First-principles data

[PET-OMat-S (machine-learned potential)] IrPtGe2 [Pmn21]: mean atomic volume = 16 Å³ per atom
[AM05] rhombohedral Y2Sc2InN5 [R3m, #160], -3% biaxial strain in the (11-20) plane: mean atomic volume = 12 Å³ per atom
[DFT-r2SCAN] tetragonal SrCaTi2O6 [I-42m, #121], -0.5% uniaxial strain along [110]: lattice constant a = 5.431 Å, unit-cell edge length c = 7.851 Å, ρ = 4.581 g/cm³, average distance from each atom to its closest neighbor = 2.060 Å, shortest Ca–X distance (X in the first shell) = 2.451 Å, maximum distance from Ca to its first-shell neighbors = 2.716 Å
[DFT-r2SCAN] trigonal ordered AlAs0.5Sb0.5 [P3m1, #156], -2% biaxial strain in the (0001) plane: strain perpendicular to the (0001) plane = 0.887 %